Calculated properties

HSE06 run on Au₃InAl (P2₁/m) finished: density of states within about 0.2 eV of the Fermi level = 0.228 states/eV per atom
PBEsol run on RuAgCu2 (P3m1) finished: density of states within about 0.2 eV of the Fermi level = 0.821 states/eV per atom, mean Fermi velocity = 4.081 10⁵ m/s, spin polarisation near the Fermi level = 2.46 %, shear modulus (Hill average) = 57.62 GPa, Young's modulus (Hill average) = 156.5 GPa, elastic constant C11 = 293.4 GPa
EV93 run on CaAuZn₃(100) surface (I4mm), film thickness 6.1 Å (remark: doubtful) finished: density of states within about 0.2 eV of the Fermi level = 0.454 states/eV per atom
HISS+SOC run on AuAl2, (311) film, about 13 Å thick finished: density of states within about 0.2 eV of the Fermi level = 0.355 states/eV per atom
r2SCAN run on SrMgZnGa2 (I-4m2), (100) surface, 8.7 Å film finished: density of states within about 0.2 eV of the Fermi level = 0.482 states/eV per atom
r2SCAN run on MgYPd(101̄0) surface (P6̄2m), film thickness 6.4 Å finished: density of states within about 0.2 eV of the Fermi level = 0.790 states/eV per atom
r2SCAN+rVV10 run on Ni₅Ga₂Sb (I4/mmm) (remark: doubtful: the average over energy may be far from the value at the Fermi level itself, and can even change the other way) finished: density of states within about 0.2 eV of the Fermi level = 0.516 states/eV per atom
PBEsol run on LaHg₂(112̄0) surface (P6/mmm), film thickness 7.5 Å finished: density of states within about 0.2 eV of the Fermi level = 0.996 states/eV per atom
HSE06 run on V₇Rh(100) surface (I4/mmm), film thickness 8.4 Å finished: density of states within about 0.2 eV of the Fermi level = 0.682 states/eV per atom
HSEsol run on YCu₃P₂(001) surface (C2/m), film thickness 12.7 Å finished: density of states within about 0.2 eV of the Fermi level = 0.139 states/eV per atom
r2SCAN run on Ni2AuCu (P4mm) finished: density of states within about 0.2 eV of the Fermi level = 0.869 states/eV per atom, mean Fermi velocity = 2.667 10⁵ m/s, spin polarisation near the Fermi level = -68.48 %, largest spin moment on one atom = 0.713 μB
HSE12s run on Pt₄Pd₃Sb(100) surface (I4/mmm), film thickness 7.9 Å finished: density of states within about 0.2 eV of the Fermi level = 0.778 states/eV per atom
HSE06 run on IrRh₃(111) surface (Pm3̄m), film thickness 4.4 Å finished: density of states within about 0.2 eV of the Fermi level = 1.032 states/eV per atom
r2SCAN run on Fe₃Ni₂(100) surface (Pmna), film thickness 8.0 Å finished: density of states within about 0.2 eV of the Fermi level = 0.859 states/eV per atom, spin polarisation near the Fermi level = -69.17 %, largest spin moment on one atom = 2.941 μB
r2SCAN+SOC run on AgInBi(110) surface (F4̄3m), film thickness 9.6 Å (remark: doubtful) finished: density of states within about 0.2 eV of the Fermi level = 0.452 states/eV per atom
PBEsol run on Pt₇Ni₄(100) surface (P1̄), film thickness 13.6 Å finished: density of states within about 0.2 eV of the Fermi level = 1.626 states/eV per atom, spin polarisation near the Fermi level = -41.57 %, largest spin moment on one atom = 0.843 μB
PBEsol run on Ge₂SnTe₄(110) surface (C2/m), film thickness 3.9 Å (remark: doubtful) finished: density of states within about 0.2 eV of the Fermi level = 0.494 states/eV per atom
TASK run on NiAlP (F4̄3m) finished: density of states within about 0.2 eV of the Fermi level = 0.092 states/eV per atom
r2SCAN run on Ba3Ga2Ge2 (Immm), (010) surface, 10.0 Å film finished: density of states within about 0.2 eV of the Fermi level = 0.596 states/eV per atom
PBEsol run on Rh₂Pd(100) surface (I4/mmm), film thickness 4.0 Å finished: density of states within about 0.2 eV of the Fermi level = 2.079 states/eV per atom
HSE06+D3(BJ) run on Ta₂TiPt₂Se₁₀ (Cm), atomically thin sheet, thickness of 2 layers finished: density of states within about 0.2 eV of the Fermi level = 0.177 states/eV per atom
r2SCAN+rVV10 run on Sc₂Mn₂CSi₂(100) surface (I4/mmm), film thickness 9.4 Å finished: density of states within about 0.2 eV of the Fermi level = 0.637 states/eV per atom, spin polarisation near the Fermi level = -2.55 %, largest spin moment on one atom = 2.935 μB
HSE06 run on AgCu6 (Immm), (100) surface, 3.9 Å film finished: density of states within about 0.2 eV of the Fermi level = 0.248 states/eV per atom
TM run on Sr₈MgIn₂(010) surface (Immm), film thickness 9.6 Å finished: density of states within about 0.2 eV of the Fermi level = 0.891 states/eV per atom
AM05 run on HgSnBi₂, film, in (112̄0) orientation,, approx. thickness: 9 Å, orientation: {110} (parent cubic basis), substitution: Zn for outermost Hg (remark: doubtful) finished: density of states within about 0.2 eV of the Fermi level = 0.555 states/eV per atom
HISS+SOC run on RuPtP, film, in (110) orientation,, ≈8 Å thick, Pt → Ni substitution at the outermost Pt sites finished: density of states within about 0.2 eV of the Fermi level = 0.394 states/eV per atom
r2SCAN-L run on NaZrS₂ (R3̄m) finished: density of states within about 0.2 eV of the Fermi level = 0.435 states/eV per atom, mean Fermi velocity = 4.693 10⁵ m/s
HSE03 run on Nb₄SiBi₂, film, in (100) orientation,, film thickness ~10 Å, plane indexed on the ordered lattice finished: density of states within about 0.2 eV of the Fermi level = 0.598 states/eV per atom
PBEsol run on Ru₂CuAl₃, film, in (010) orientation,, approx. thickness: 12 Å, orientation: {110} (parent cubic basis), substitution: W for outermost Ru finished: density of states within about 0.2 eV of the Fermi level = 0.449 states/eV per atom
HSE06 run on TiZn₃, film, in (0001) orientation,, ≈8 Å thick, Zn → Ag substitution at the outermost Zn sites finished: density of states within about 0.2 eV of the Fermi level = 0.539 states/eV per atom
HSE06+D3(BJ) run on V₃S₂ (I4/mmm) finished: density of states within about 0.2 eV of the Fermi level = 0.522 states/eV per atom
LDA run on Sc₃Ir₂Sn (P4/mmm) finished: density of states within about 0.2 eV of the Fermi level = 0.440 states/eV per atom